Computed values

According to HSE06, Cd3F4 (Cmmm) has a calculated band gap Eg of 0.00 eV.
According to r2SCAN, VHf6As2 (P-62m) has a second-order elastic constant C11 of 198 GPa, a second-order elastic constant C12 of 126 GPa, a second-order elastic constant C13 of 99.5 GPa, a second-order elastic constant C33 of 168 GPa and a second-order elastic constant C44 of 94.6 GPa.
At the r2SCAN+rVV10 level, SnK2Se3 (P-1) shows a number of electrons in occupied 3p states per K atom of 6.0, a DOS-weighted average of E − E_VBM over occupied K 3p states of -12.98 eV, a number of electrons in occupied 5s states per Sn atom of 1.2, a DOS-weighted average of E − E_VBM over occupied Sn 5s states of -7.49 eV, a number of electrons in occupied 5p states per Sn atom of 2.1 and a number of electrons in occupied 4p states per Se atom of 4.8.
At the r2SCAN level, ZrHfCN (R3m) shows a N(EF) with SOC of 0.24 per eV per atom and an E_coh (SOC) of 7.54 eV per atom.